InZr3 in Pmma; r²SCAN; calculated band gap 0.0 eV
Ga12La5Ba3 in P-6m2; r2SCAN+rVV10; net moment 0.1 μB/atom
orthorhombic SiSe2 in Ibam; r2SCAN+rVV10; bulk modulus 15 GPa
Sr4Ti4CN7 in P-42m; r²SCAN; density 4.61 g/cm³; energy above competing phases 106 meV/atom; cohesive energy 5.56 eV/atom; states at Fermi level 0.32 per eV per atom
Mo3FeZnLiO8 in R3m; r²SCAN; net moment 0.0 μB/atom
Al6CdB10 in P-6m2; r²SCAN; energy of formation 0.0 eV/atom
Rb2AgVSe4 in Fddd; G0W0 with spin-orbit coupling; calculated band gap 2.3 eV
Fe3MnSiTe2Cl2 in P3m1, double counting: fixed, kelvin: 600; r2SCAN+DMFT at 600 K with a fixed double counting, paramagnetic; paramagnet's gap by DMFT 0.0 eV; paramagnet's largest lasting local moment along one axis by DMFT 4.79 μB; largest instantaneous local moment along one axis by DMFT 4.81 μB